First-principles data

With LDA+SOC, we obtain for trigonal Cs$_{2}$MoI$_{3}$Br$_{3}$ (P-3m1, No. 164) a density of states within about 0.4 eV of the Fermi level of 0.460 states/eV per atom, a largest spin moment on one atom of 1.732 μB and a largest orbital moment on one atom, in size of 0.159 μB.
With PBEsol, we obtain for Sc4Bi3Se (Cmmm) (P2/m order) a density of states within about 0.4 eV of the Fermi level of 0.413 states/eV per atom and an energy relative to the Cmmm order of 0.001 meV/atom.
With SCAN+rVV10, we obtain for NiPt3Si8 (Pm-3m) a density of states within about 0.4 eV of the Fermi level of 0.258 states/eV per atom.
Calculations on tetragonal Ca$_{3}$Fe$_{2}$O$_{5}$Br$_{2}$ (I4/mmm, No. 139) with WC yield a density of states within about 0.4 eV of the Fermi level of 0.323 states/eV per atom, a spin polarisation near the Fermi level of -26.12 % and a largest spin moment on one atom of 3.373 μB.